Calculated properties

Calculations on the (100) surface of HfSiSe (P4/nmm) (7.2 Å film) with PBEsol yield an E_vac − E_CBM of 4.57 eV.
With HSEsol, we obtain for a chlorine substitutional on sulfur (ClS) in a sheet of MoS2 (dopant: Cl, 7.14%) a calculated maximum gap around the Fermi energy of 1.510 eV, a calculated HOMO-LUMO gap of 0.000 eV, a net spin magnetization integrated over the cell of 1 μ_B and a highest spin magnetic moment among all atomic sites of 0.360 μ_B.
Calculations on a slab cut parallel to the (001) plane of Mo2Fe (t_film ≈ 13 Å, surface ∥ parent {110}_cubic, outermost Mo → W) with optB86b-vdW yield a WF of 5.40 eV.
With LDA, we obtain for an iron substitutional on vanadium (Fe_V) in MoVS4 (P-6m2) (sublattice concentration 1/4) (remark: doubtful: it includes the strain energy of another functional's geometry) a substitutional energy of 1.06 eV.